Simulation summary

formula	symmetry	case	method	remark	result
H-capped 4H-SiC(000-1) with 12.2 H per nm² swapped for Br (one H on every top C before exchange)	-	in-plane supercell area: 0.98 nm2	HSE06//r²SCAN+rVV10	a rebuilt layer, which a real surface needn't reach; on the hexagonally stacked one of this polytype's two terraces; r2SCAN+rVV10 missed its lab check on level shifts	vacuum potential energy step change from the unmodified surface, relative to the deep-slab potential 2.37 eV
H at the coincidence interface of Cu(111) with Al-terminated wurtzite AlN(0001)	-	one solute atom per 0.72 nm², matched at 13:9 surface cells, rotated by 13.9°, AlN strained by -2.2% and -2.2%	RPBE	not checked against measurements; an idealized interface, with no sites tried inside the AlN	E_seg at the most stable segregation site, relative to an interstitial site in bulk Cu (negative if bound) -0.34 eV
EtOH adsorbed on bare zinc-blende ZnS(110)	-	not dissociated, surface concentration 0.82E14 cm-2	r²SCAN+rVV10	this method missed its lab check	adsorption energy E_ads (negative = exothermic) -1.09 eV
amorphous oxide with a metal composition of In:Ga:Zn = 2:1:3	-	36 Zn atoms, quenched, defect-free, sample ID 5	HSE06 on r²SCAN geometries	such values missed their lab check; a learned potential made the glass	all-site mean magnitude of C_Q (eQV_zz/h) for ⁶⁷Zn 21.9 MHz; mean zinc-67 quadrupolar coupling magnitude C_Q for the 29 atoms with 4 oxygen nearest neighbours 21.3 MHz; mean zinc-67 quadrupolar coupling magnitude C_Q for the 6 atoms with 5 oxygen nearest neighbours 19.3 MHz
orthorhombic (Pca2_1) Hf0.5Zr0.5O2(001) ferroelectric capacitor with Ti-terminated TiN(111) electrodes at zero bias	-	8 cation planes thick, ordered alloy, rock-salt TiN strained to fit the film, abrupt single-domain model, polarization counted from cubic fluorite, with 1/2 O removed and 1/2 F added for each outermost cation at its top interface, polarized away from the top interface	r²SCAN+rVV10	not checked against measurements; the film became distorted at an interface	out-of-plane zero-field polarization of the structure at the film center, relative to cubic fluorite 49.4 μC/cm2; electric flux density at the center of the film 48.0 μC/cm2; perpendicular strain ε⊥ at the centre of the film, measured from bulk with the same in-plane lattice 0.2 %; average out-of-plane polar off-centering of cations relative to anions in the bulk 0.29 angstrom
cubic Y2O3	Ia-3, #206	nearest-neighbor Ge(Y)–N(O) pair, charge -1, spin 1/2, on the Y site with 6 O at a mean 2.28 Å, about C1 symmetry, nucleus: O with 3 Y at 2.19 to 2.20 Å, 2.9 Å from the atom with the most spin	r²SCAN on HSE06 geometries	this charge is never the stable one	oxygen-17 quadrupole coupling constant (QCC) -0.62 MHz; atomic spin population (Voronoi partitioning) 0.042 electrons
zinc-blende AlAs	F-43m	Al on As's site, net spin 0 μB at charge +4 and 1 μB at charge +3	HSE06	one charge is never the lowest (negative U); from an extrapolated curve; such barriers missed their lab check, and real ones can be far lower	ΔEb for electron capture, q = +4 (classical, from potential energy curves along the configuration coordinate) 1.45 eV
Cu diffusion along the coincidence interface of Ru(0001) with TiN(001)	-	lattices matched 16:11 by surface cells, in-plane rotation 4.3°, TiN lattice strained to fit by 3.1% and -0.2%	RPBE	the same calculation in r2SCAN missed its lab check; an idealized interface	segregation energy from the Ru lattice interior, most stable bulk site as reference (negative = stable segregation) -1.22 eV